With r²SCAN, we obtain for an In atom (bonded to 6 O; to 5 O without the defect; 3.95 Å from the defect) at an O vacancy with one H 4.1 Å away (charge +1; as H on metal; the missing O was bonded to 4 In; the metals nearest to the vacant site are In at 2.2 Å, In at 2.3 Å, In at 2.5 Å, In at 2.7 Å and Zn at 2.9 Å) in amorphous indium zinc oxide with an atomic In:Zn ratio of 5:1 (remark: such values missed their lab check, which had only other elements; a learned potential made the glass) a ¹¹⁵In NQCC (C_Q) of 252 MHz and an EFG asymmetry parameter η of 0.20.
Calculations on an In atom (bonded to 4 O; 3.86 Å from the defect) at an O vacancy (charge 0; the missing O was bonded to 1 In and 2 Ga; nearest metals Ga at 1.5 Å, Ga at 1.8 Å, In at 2.9 Å, In at 2.9 Å and Zn at 3.2 Å) in amorphous In-Ga-Zn oxide (In:Ga:Zn = 1:2:1) with HSE06 on r²SCAN geometries (remark: such values missed their lab check, which had only other elements; a learned potential made the glass) yield a ¹¹⁵In NQCC (C_Q) of 205 MHz.
With r²SCAN, we obtain for an In atom (bonded to 5 O; 3.78 Å from the defect) at interstitial H (charge -1; as a hydroxyl; nearest metals In at 2.5 Å, Zn at 2.7 Å, Zn at 2.7 Å, In at 3.6 Å and Ga at 3.6 Å) in amorphous InGaZnO4 of low density (4.75 g/cm³) (remark: such values missed their lab check, which had only other elements; a learned potential made the glass; metals trap two of the electrons, and in HSE06 such forms are almost never as stable as charge +1; the sign means little, as η is near 1) a ¹¹⁵In NQCC (C_Q) of -261 MHz and an EFG asymmetry parameter η of 1.
With r²SCAN, we obtain for an In atom (bonded to 5 O; 3.73 Å from the defect) at an O vacancy holding one H (charge +1; as H on metal; the missing O was bonded to 2 In, 1 Ga and 1 Zn; nearest metals Ga at 1.9 Å, Zn at 2.1 Å, In at 2.3 Å, In at 2.7 Å and In at 3.2 Å) in amorphous mixed oxide of indium, gallium and zinc in the atomic proportions 3:2:1 (remark: such values missed their lab check, which had only other elements; a learned potential made the glass) a ¹¹⁵In NQCC (C_Q) of 258 MHz and an EFG asymmetry parameter η of 0.77.
With HSE06 on r²SCAN geometries, we obtain for an In atom (neighbours O at 2.10, 2.12, 2.18, 2.21, 2.24 and 2.27 Å; nearest metal Zn at 3.14 Å; 3.05 Å from the defect) at interstitial H (charge +1; as a hydroxyl; nearest metals In at 2.6 Å, In at 2.7 Å, In at 2.8 Å, Zn at 3.0 Å and In at 3.1 Å) in amorphous In-Zn oxide (In:Zn = 1:1) (remark: such values missed their lab check, which had only other elements; a learned potential made the glass) a ¹¹⁵In NQCC (C_Q) of 158 MHz and an EFG asymmetry parameter η of 0.50.
With HSE06 on r²SCAN geometries, we obtain for an In atom (bonded to 5 O; to 6 O without the defect; 3.64 Å from the defect) at interstitial H (charge -1; as H on metal; nearest metals In at 1.8 Å, Zn at 2.0 Å, In at 2.6 Å, Ga at 3.0 Å and Ga at 3.2 Å) in amorphous mixed oxide of indium, gallium and zinc in the atomic proportions 4:1:1 (remark: such values missed their lab check, which had only other elements; a learned potential made the glass; usually not the lowest form at this charge) a ¹¹⁵In NQCC (C_Q) of 216 MHz.
Calculations on an In atom (bonded to 5 O; 3.29 Å from the defect) at interstitial H (charge -1; as H on metal; nearest metals Zn at 1.7 Å, In at 2.0 Å, Zn at 2.8 Å, In at 3.3 Å and Zn at 3.4 Å) in amorphous mixed oxide of indium, gallium and zinc in the atomic proportions 1:1:4 with r²SCAN (remark: such values missed their lab check, which had only other elements; a learned potential made the glass; usually not the lowest form at this charge; the sign means little, as η is near 1) yield a ¹¹⁵In NQCC (C_Q) of -170 MHz and an EFG asymmetry parameter η of 0.97.
Calculations on an In atom (bonded to 5 O; 3.09 Å from the defect) at an O vacancy with one H 4.2 Å away (charge -1; as H on metal; the missing O was bonded to 2 In and 2 Zn; the metals nearest to the vacant site are In at 1.6 Å, Zn at 2.0 Å, Zn at 2.5 Å, In at 3.1 Å and Zn at 3.3 Å) in amorphous In-Zn oxide (In:Zn = 1:2) with HSE06 on r²SCAN geometries (remark: such values missed their lab check, which had only other elements; a learned potential made the glass; it may ionize in a larger cell; metals trap two of the electrons, and in HSE06 such forms are almost never as stable as charge +1) yield a ¹¹⁵In NQCC (C_Q) of -239 MHz.
With LAK on r²SCAN geometries, we obtain for an In atom (bonded to 6 O; 2.71 Å from the defect) at interstitial H (charge -1; as a hydroxyl; nearest metals Ga at 2.5 Å, Zn at 2.7 Å, In at 2.7 Å, Ga at 3.0 Å and In at 3.0 Å) in amorphous mixed oxide of indium, gallium and zinc in the atomic proportions 1:4:1 (remark: such values missed their lab check, which had only other elements; a learned potential made the glass; it may ionize in a larger cell; metals trap two of the electrons, and in HSE06 such forms are almost never as stable as charge +1; includes a lasting rearrangement of the glass) a ¹¹⁵In NQCC (C_Q) of 130 MHz.
With LAK on r²SCAN geometries, we obtain for an In atom (bonded to 6 O at 2.03 to 2.42 Å) in amorphous mixed oxide of indium, gallium and zinc in the atomic proportions 2:1:1 (defect-free, quenched sample 8) (remark: such values missed their lab check, which had only other elements; a learned potential made the glass; the sign means little, as η is near 1) a ¹¹⁵In NQCC (C_Q) of -342 MHz.
With LAK on r²SCAN geometries, we obtain for an In atom (bonded to 6 O; 3.73 Å from the defect) at interstitial H (charge -1; as a hydroxyl; nearest metals Zn at 2.4 Å, In at 2.5 Å, Zn at 2.6 Å, In at 2.8 Å and In at 3.1 Å) in amorphous indium zinc oxide with an atomic In:Zn ratio of 2:1 (remark: such values missed their lab check, which had only other elements; a learned potential made the glass; metals trap two of the electrons, and in HSE06 such forms are almost never as stable as charge +1; includes a lasting rearrangement of the glass) a ¹¹⁵In NQCC (C_Q) of 106 MHz.
Calculations on an In atom (bonded to 5 O; 3.92 Å from the defect) at an O vacancy holding one H (charge -1; as H on metal; the missing O was bonded to 2 In, 1 Ga and 1 Zn; nearest metals In at 1.7 Å, Zn at 2.2 Å, Ga at 2.3 Å, In at 3.1 Å and Ga at 3.4 Å) in amorphous mixed oxide of indium, gallium and zinc in the atomic proportions 2:3:1 with HSE06 on r²SCAN geometries (remark: such values missed their lab check, which had only other elements; a learned potential made the glass; it may ionize in a larger cell; metals trap two of the electrons, and in HSE06 such forms are almost never as stable as charge +1) yield a ¹¹⁵In NQCC (C_Q) of 189 MHz.
Calculations on an In atom (bonded to 5 O; 3.77 Å from the defect) at an O vacancy with one H 2.3 Å away (charge -1; as H on metal; the missing O was bonded to 3 In; the metals nearest to the vacant site are In at 1.3 Å, In at 2.0 Å, In at 2.5 Å, In at 3.7 Å and In at 3.8 Å) in amorphous indium gallium oxide with an atomic In:Ga ratio of 3:1 with HSE06 on r²SCAN geometries (remark: such values missed their lab check, which had only other elements; a learned potential made the glass; the structure isn't a minimum in HSE06; it may ionize in a larger cell; metals trap two of the electrons, and in HSE06 such forms are almost never as stable as charge +1) yield a ¹¹⁵In NQCC (C_Q) of 142 MHz.
Calculations on an In atom (bonded to 6 O; 2.52 Å from the defect) at interstitial H (charge +1; as a hydroxyl; nearest metals Zn at 2.4 Å, Zn at 2.5 Å, In at 2.5 Å, Ga at 2.7 Å and In at 2.7 Å) in amorphous mixed oxide of indium, gallium and zinc in the atomic proportions 2:1:3 with r²SCAN (remark: such values missed their lab check, which had only other elements; a learned potential made the glass; includes a lasting rearrangement of the glass) yield a ¹¹⁵In NQCC (C_Q) of 74 MHz and an EFG asymmetry parameter η of 0.56.
Calculations on an In atom (with a share of the trapped electrons; neighbours O at 2.15, 2.15, 2.18, 2.21 and 2.45 Å; nearest metal In at 2.86 Å; 2.67 Å from the defect) at interstitial H (charge -1; as a hydroxyl; nearest metals In at 2.4 Å, In at 2.5 Å, In at 2.7 Å, In at 2.9 Å and In at 2.9 Å) in amorphous In₂O₃ with HSE06 on r²SCAN geometries (remark: such values missed their lab check, which had only other elements; a learned potential made the glass; it may ionize in a larger cell; metals trap two of the electrons, and in HSE06 such forms are almost never as stable as charge +1; includes a lasting rearrangement of the glass) yield a ¹¹⁵In NQCC (C_Q) of 233 MHz and an EFG asymmetry parameter η of 0.16.
Calculations on an In atom (bonded to 6 O at 2.17 to 2.45 Å) in amorphous indium gallium oxide with an atomic In:Ga ratio of 2:1 (defect-free, quenched sample 7) with r²SCAN with semicore states (remark: such values missed their lab check, which had only other elements; a learned potential made the glass; the sign means little, as η is near 1) yield a ¹¹⁵In NQCC (C_Q) of -216 MHz.
Calculations on an In atom (bonded to 6 O; 3.92 Å from the defect) at an O vacancy (charge +2; the missing O was bonded to 2 In and 2 Zn; nearest metals In at 2.3 Å, In at 2.5 Å, Zn at 2.5 Å, Zn at 2.7 Å and Zn at 2.8 Å) in amorphous mixed oxide of indium, gallium and zinc in the atomic proportions 5:1:3 with r²SCAN (remark: such values missed their lab check, which had only other elements; a learned potential made the glass; includes a lasting rearrangement of the glass) yield a ¹¹⁵In NQCC (C_Q) of -251 MHz and an EFG asymmetry parameter η of 0.43.
With LAK on r²SCAN geometries, we obtain for an In atom (bonded to 4 O; to 5 O without the defect; 2.49 Å from the defect) at an O vacancy holding one H (charge +1; as H on metal; the missing O was bonded to 3 In and 1 Ga; nearest metals Ga at 1.8 Å, In at 2.2 Å, In at 2.5 Å, In at 2.8 Å and In at 3.6 Å) in amorphous mixed oxide of indium, gallium and zinc in the atomic proportions 10:1:1 (remark: such values missed their lab check, which had only other elements; a learned potential made the glass; the structure isn't a minimum in HSE06) a ¹¹⁵In NQCC (C_Q) of 242 MHz.
With HSE06 on r²SCAN geometries, we obtain for an In atom (bonded to 5 O; 3.51 Å from the defect) at interstitial H (charge -1; as a hydroxyl; nearest metals Ga at 2.3 Å, Ga at 2.6 Å, In at 2.6 Å, In at 2.9 Å and Ga at 3.1 Å) in amorphous indium gallium oxide with an atomic In:Ga ratio of 1:1 (remark: such values missed their lab check, which had only other elements; a learned potential made the glass; metals trap two of the electrons, and in HSE06 such forms are almost never as stable as charge +1; includes a lasting rearrangement of the glass) a ¹¹⁵In NQCC (C_Q) of 281 MHz.
Calculations on an In atom (bonded to 6 O; 3.60 Å from the defect) at an O vacancy (charge +2; the missing O was bonded to 1 In and 2 Ga; nearest metals Ga at 2.1 Å, In at 2.3 Å, Ga at 3.1 Å, Ga at 3.5 Å and In at 3.6 Å) in amorphous indium gallium oxide with an atomic In:Ga ratio of 1:5 with r²SCAN (remark: such values missed their lab check, which had only other elements; a learned potential made the glass) yield a ¹¹⁵In NQCC (C_Q) of 244 MHz and an EFG asymmetry parameter η of 0.39.
Calculations on an In atom (bonded to 5 O; 3.29 Å from the defect) at an O vacancy holding two H (charge +2; as one H on metal and a hydroxyl; the missing O was bonded to 1 In and 3 Zn; nearest metals In at 1.9 Å, Zn at 2.2 Å, Zn at 2.2 Å, Zn at 2.3 Å and In at 3.3 Å) in amorphous In-Zn oxide (In:Zn = 1:3) with HSE06 on r²SCAN geometries (remark: such values missed their lab check, which had only other elements; a learned potential made the glass) yield a ¹¹⁵In NQCC (C_Q) of 306 MHz.
Calculations on an In atom (bonded to 5 O at 2.07 to 2.18 Å) in amorphous mixed oxide of indium, gallium and zinc in the atomic proportions 3:1:1 (defect-free, quenched sample 6) with r²SCAN with semicore states (remark: such values missed their lab check, which had only other elements; a learned potential made the glass) yield a ¹¹⁵In NQCC (C_Q) of 134 MHz.
With HSE06 on r²SCAN geometries, we obtain for an In atom (bonded to 6 O; 3.83 Å from the defect) at an O vacancy (charge +2; the missing O was bonded to 1 Ga and 2 Zn; nearest metals Zn at 2.3 Å, Zn at 2.4 Å, Ga at 2.5 Å, Zn at 2.9 Å and Ga at 3.0 Å) in amorphous In-Ga-Zn oxide (In:Ga:Zn = 1:3:6) (remark: such values missed their lab check, which had only other elements; a learned potential made the glass) a ¹¹⁵In NQCC (C_Q) of -248 MHz.
Calculations on an In atom (bonded to 6 O; 3.63 Å from the defect) at an O vacancy (charge 0; the missing O was bonded to 1 In and 2 Ga; nearest metals Ga at 1.2 Å, In at 2.2 Å, Ga at 2.6 Å, Ga at 2.8 Å and Ga at 3.5 Å) in amorphous indium gallium oxide with an atomic In:Ga ratio of 1:2 with HSE06 on r²SCAN geometries (remark: such values missed their lab check, which had only other elements; a learned potential made the glass; the sign means little, as η is near 1) yield a ¹¹⁵In NQCC (C_Q) of 205 MHz.